Q: What does r²SCAN+rVV10 give for Sc₆O₅ (C2/m)?
A: The net moment is 0.00 μB/atom.

Q: What does r²SCAN+rVV10 give for Cd(OH)Cl (P6₃mc)?
A: The net moment is 0.00 μB/atom.

Q: What does r²SCAN+rVV10 give for AgFeMo₂O₈ (P2/c)?
A: The energy of formation is -1.82 eV/atom.

Task: estimate the HSE result for In₃₁NbTe₁₆Se₃₂ (Cm).
Answer: theoretical band gap 1.32 eV

Task: estimate the r²SCANh result for Mg₁₆MnSn₁₅O₄₈ (R3).
Answer: density 5.61 g/cm³ and energy above competing phases 18 meV/atom

Q: What does r²SCAN give for NiRh2S4 (Fd-3m)?
A: The energy of formation is -0.59 eV/atom.

Task: estimate the r²SCAN+rVV10 result for Nd₂BeSb₄ (P4̄m2) (remark: 4f moments left out).
Answer: net moment 0.00 μB/atom

Task: estimate the HSE result for GeIrSe (P2₁).
Answer: theoretical least direct gap 1.52 eV and theoretical band gap with spin-orbit coupling 1.26 eV

Task: estimate the r²SCAN+rVV10 result for MgIn2Te4 (R-3m).
Answer: energy of formation -0.60 eV/atom

Q: What does r²SCAN+rVV10 give for the (101̄) surface plane of Ga₂Se₅ (C2)?
A: The surface energy is 0.18 J/m2.

Q: What does r²SCAN give for Nb₃Mo₇ (P4/mmm)?
A: The volume is 16.3 Å³/atom.

Task: estimate the HSE06+D3 result for KAlTe2 (C2/c).
Answer: energy of formation -0.90 eV/atom